r2SCAN+rVV10//rev-vdW-DF2 gives the elementary step AlI* → Al* + I* on the Al-terminated (10-11) surface of Ni2Al3 (remark: this method puts whole depositions too far uphill) a surface reaction energy ΔE, each adsorbate in its own cell of -0.49 eV.

RPBE//rev-vdW-DF2 gives CHNH* → HCN* + H* on η2-CuAl(001) (Al/Cu-terminated, axis convention b < c < a) (remark: not checked against measurements) a surface reaction energy ΔE, each adsorbate in its own cell of 0.70 eV.

rev-vdW-DF2 gives the elementary step AlH2(ads) + CuCl(ads) → AlH2Cl(ads) + Cu(ads) on θ-CuAl2(101) (Al/Cu termination) (remark: this method puts whole depositions too far uphill) a surface reaction energy ΔE, each adsorbate in its own cell of -0.25 eV.

rev-vdW-DF2 predicts that the surface reaction SiHI2* → SiHI* + I* on CsCl-type RuSi (110), Ru/Si-terminated, carrying 14.4 Si per nm² beforehand (surface cell area 0.97 nm²) (remark: not checked against measurements; the surface itself rearranges) has a surface reaction energy ΔE, each adsorbate in its own cell of -0.24 eV.

r2SCAN+rVV10 gives the reaction AsH2* → AsH* + H* (decomposition of an adsorbed fragment; the group's H moves to a surface Sb atom that is three or more bonds from its site, and its As atom bonds to a surface Ga atom that is two bonds from its site) at two bonded surface atoms (Ga-AsH2 and Sb-H) on otherwise unpassivated GaSb(110) surface (1.58 nm² surface cell) (remark: not checked against measurements; the surface rearranged as it relaxed) a reaction energy ΔE of 1.38 eV and an energy of reaction to the product, lowest-energy site found of 0.35 eV.

r2SCAN+rVV10//rev-vdW-DF2 gives hydrogen loss from adsorbed CH3CH(CH3)NCH (CH3CH(CH3)NCH* → CH3C(CH3)NCH* + H*) on the Ni/Si-terminated NiSi(010) slab with bulk axes b < a < c (remark: not checked against measurements) a surface reaction energy ΔE, each adsorbate in its own cell of -0.08 eV.

rev-vdW-DF2 gives breakdown of COH already adsorbed on Hf/N-terminated HfN(100) into OH* and adsorbed C (remark: not checked against measurements) a surface reaction energy ΔE, each adsorbate in its own cell of -1.73 eV.

r2SCAN+rVV10 predicts that the etch step *WO + *F → WOF(g) (the W is an adatom, and takes F from the terrace) on W(110) bearing 0.9 terrace F per nm² (1.13 nm² surface cell) (remark: not checked against measurements) has an E(adsorbed product, lowest form found) − E(reactant state) of -1.03 eV.

ωB97M-V//r2SCAN+rVV10 gives the ligand transfer F* + HCl → Cl* + HF, which hands Cl to the added Zn atom (originally bonded to 5 F) on ZnF2 (110) with one ZnF2 unit added (1.65 nm² surface cell) (remark: not checked against measurements; the product has a lower form) an E(separated products) − E(most strongly bound state found) of 1.03 eV.

rev-vdW-DF2 predicts that the reaction HCOOH* → COOH* + H* on Ru(0001) precovered with 1.3 chd per nm² (1.59 nm² cell, chd: 1,3-cyclohexadiene) (remark: not checked against measurements; the search may have missed a lower arrangement of the layer) has a surface reaction energy ΔE, each adsorbate in its own cell of -0.82 eV.

optB88-vdW//rev-vdW-DF2 predicts that H2O2(ad) → 2 OH(ad) on Rh(111) (CH2CHCH2 precoverage: 3.0 nm⁻²) (surface cell area 1.01 nm²) (remark: not checked against measurements) has a surface reaction energy ΔE, each adsorbate in its own cell of -2.73 eV.

optB88-vdW//rev-vdW-DF2 gives the reaction Al(N(CH3)2)(MeCp)* → Al(N(CH3)2)* + (MeCp)* on Al-terminated D023-ZrAl3(110) (remark: this method puts whole depositions too far uphill) a surface reaction energy ΔE, each adsorbate in its own cell of 0.45 eV.

rev-vdW-DF2 predicts that the surface reaction cyclo[CH(SiH)CHCHCHCH]* → cyclo[CH(Si)CHCHCHCH]* + H* over the Si-terminated (210) facet of HfSi (axes b < c < a) (remark: not checked against measurements) has a surface reaction energy ΔE, each adsorbate in its own cell of 0.33 eV.

r2SCAN on r2SCAN+rVV10 geometries predicts that the reaction Sn-O + H2O → Sn-OH + H-O of one molecule with one Sn-O bond in amorphous SnO2 (at one 2.05 Å bond picked for a low transition state, with the attacked Sn bonded to 5 O, and the leaving O to 3 Sn at angles of 106° and 126° to the bond) (remark: the same calculation in r2SCAN+rVV10 missed its lab check on reaction energies; a learned potential made the glass; other bonds change too; the search is unsure in glasses with a metal; the attacked bond doesn't fully break) has an energy of reaction from the separated gas molecule and glass, negative when energetically favored of -0.64 eV.

optB88-vdW//rev-vdW-DF2 predicts that the reaction Mo((CH3)3CNH)((CH3)3CN)(NH)* → Mo((CH3)3CNH)((CH3)3CN)N* + H* on Mo/N-terminated β-Mo2N(001) (remark: this method puts whole depositions too far uphill) has a surface reaction energy ΔE, each adsorbate in its own cell of -0.09 eV.

rev-vdW-DF2 gives O*-assisted transformation of adsorbed Pt(acac) into Pt(CH3C(O)CHC(CH2)O)* on Pt(111), with OH* as co-product (acac: acetylacetonate) (remark: this method puts whole depositions too far uphill) a surface reaction energy ΔE, each adsorbate in its own cell of -0.21 eV.

HSE06-D3(BJ)//r2SCAN+rVV10 predicts that the reaction N-SiHCl2* + NH2 → N-SiHCl(NH2)* + Cl (ligand's substitution by a radical; following N-H* + SiHCl3 → N-SiHCl2* + HCl; the grafted Si is bonded to one NH of the surface) on β-Si3N4(0001) with 6.0 NH2 and 6.0 NH per nm² (1.50 nm² cell) (remark: not checked against measurements; its electronic state is in doubt) has a reaction energy excluding product desorption (separated reactants to adsorbed products) of -0.49 eV and an energy of desorption of the gaseous product of 0.65 eV.

r2SCAN+rVV10 predicts that the etch step (*As)2(*AsBr)InBr → the surface without it + InBr(g) (InBr leaving; once the site has reacted with 1 Br2) on clean In0.5Ga0.5As(110) slab (1.46 nm² surface cell) (remark: not checked against measurements; it's only for a move to another site; the alloy is an ordered stand-in) has a ΔE to the adsorbed final state, prior to desorption of 1.47 eV.

rev-vdW-DF2 predicts that the surface reaction CCCH2CH2C(O)O_ads → CCCH2CHC(O)O_ads + H_ads on single-crystal Ir(100) (remark: not checked against measurements) has a surface reaction energy ΔE, each adsorbate in its own cell of 0.01 eV.

optB88-vdW//rev-vdW-DF2 gives loss of one Br atom from adsorbed SiHBr3 to the surface, forming SiHBr2* and Br*, on Si-terminated Mo5Si3(110) (remark: not checked against measurements) a surface reaction energy ΔE, each adsorbate in its own cell of -2.13 eV.

rev-vdW-DF2 gives the reaction Al(C2H5)(EtCp)* → Al(EtCp)* + C2H5* on Al/Ru-terminated RuAl(110) (remark: this method puts whole depositions too far uphill; an adsorbate's ring lies on the surface, and has nearly left its metal) a surface reaction energy ΔE, each adsorbate in its own cell of 0.02 eV.

RPBE//rev-vdW-DF2 gives H2O* dissociation to OH* + H* on Cl/Mo(321) with 7.2 Cl atoms/nm² (surface cell area 1.11 nm²) (remark: not checked against measurements) a surface reaction energy ΔE, each adsorbate in its own cell of -1.11 eV.

HSE06-D3(BJ)//r2SCAN+rVV10 gives the reaction In-O-H* + SiCl4 → In-O-SiCl3* + HCl (next cycle's ligand exchange; following O-H* + InMe3 → O-InMe2* + CH4 and then O-InMe2* + H2O → O-InMe(OH)* + CH4 and then O-InMe(OH)* + H2O → O-In(OH)2* + CH4; the grafted In is bonded to one O and one OH of the surface) on hydroxylated α-cristobalite SiO2(101) (single silanols, 4.9 OH/nm²) (1.63 nm² supercell) (remark: not checked against measurements; other bonds change too; the starting surface has a lower form) an overall reaction energy ΔE (isolated reactants → isolated products) of -0.53 eV, an energy change on going from infinitely separated reactants to surface-bound products, before any desorb of -1.01 eV and a volatile by-product desorption energy of 0.47 eV.

r2SCAN+rVV10 gives the etch step (*Si)2(*SiCl)SiCl + F(g) → (*Si)2SiClF + *SiCl• (F• breaking the Si-Si dimer bond) on Si(100)-(2×1), with one Cl on each dimer atom (1.18 nm² cell) (remark: not checked against measurements) a ΔE from the separated reactants to the product of -3.79 eV.

optB88-vdW//rev-vdW-DF2 predicts that the acac* → CH3CCHC(CH3)O* + O* step on an Al-terminated NiAl(100) slab (acac: acetylacetonate) (remark: not checked against measurements) has a surface reaction energy ΔE, each adsorbate in its own cell of -1.03 eV.

optB88-vdW//rev-vdW-DF2 predicts that CH2CH* → C2H2* + H* on Si-terminated ZrSi2(021) (c < a < b) (remark: not checked against measurements) has a surface reaction energy ΔE, each adsorbate in its own cell of 0.11 eV.

r2SCAN on r2SCAN+rVV10 geometries predicts that the reaction S-S + NH3 → S-NH2 + H-S of one molecule with one S-S bond in GeS2 in the amorphous state (avg. over 3 typical bond sites) (remark: the same calculation in r2SCAN+rVV10 missed its lab check on reaction energies; a learned potential made the glass; many such bonds gave no path; at some sites it includes a lasting rearrangement of the glass) has an energy of reaction from the separated gas molecule and glass, negative when energetically favored of 0.61 eV.

r2SCAN+rVV10 gives the ligand transfer F* + AlCl(CH3)2 → Cl* + AlF(CH3)2, which hands Cl to a top Al atom (originally bonded to 5 F; already with 1 Cl in place of as many F) on 5-fold site of α-AlF3(01-12) (1.92 nm² surface cell) (remark: not checked against measurements; other bonds change too; the ligand ends on another atom) an E(separated products) − E(most strongly bound state found) of 2.90 eV.

HSE06-D3(BJ)//r2SCAN+rVV10 predicts that the reaction O-AlMe(OiPr)* + O → O-Al(OiPr)(CH2)* + OH (hydrogen abstraction by a radical; following O-H* + AlMe2(OiPr) → O-AlMe(OiPr)* + CH4; the grafted Al is bonded to one O and one OH of the surface) on (0001) surface of α-Al2O3, hydroxylated with 15.3 bridging OH per nm² (1.37 nm² supercell) (remark: not checked against measurements) has an overall reaction energy ΔE (isolated reactants → isolated products) of -0.12 eV.

rev-vdW-DF2 gives *TiCl4 → *TiCl3 + *Cl on the Si/Ti-terminated Ti5Si3(0001) facet (remark: this method puts whole depositions too far uphill; the program warned about an electronic state) a surface reaction energy ΔE, each adsorbate in its own cell of -2.29 eV.

RPBE//rev-vdW-DF2 gives the reaction Co(Cp)* → Co(cyclo[CCHCHCHCH])* + H* on Co/Si-terminated CoSi2(110) (remark: this method puts whole depositions too far uphill) a surface reaction energy ΔE, each adsorbate in its own cell of 0.08 eV.

RPBE//rev-vdW-DF2 predicts that the reaction HCl* → Cl* + H* on Si-terminated Mo3Si(110) precovered with 8.9 Cl per nm² (1.35 nm² cell) (remark: not checked against measurements; the layer rearranges into a higher form than its reference, and a lower one may exist) has a surface reaction energy ΔE, each adsorbate in its own cell of 0.82 eV.